First-principles data

NaRuF6 [R-3, rhombohedral], (0001)-plane biaxial strain: -0.5% by DFT-LDA => maximum atom-resolved spin moment 2.030 Bohr magnetons